DFT results

Formula; System; Method; Remark; Apparent activation energy relative to the gas-phase reactant [eV]
conversion of adsorbed 1,3-cyclohexadiene into cyclo[CH2CHCHCHCHCH]* and H* on Ru(0001) precovered with 4.9 C2H5/nm²; 1.02 nm² cell, chd: 1,3-cyclohexadiene; rev-vdW-DF2; "this method missed its lab check on clean surfaces' barriers; the layer has a lower arrangement that the search missed; the layer rearranges into a higher form than its reference, and a lower one may exist; the search may have missed a lower arrangement of the layer; any barrier to entering the layer is left out"; -0.54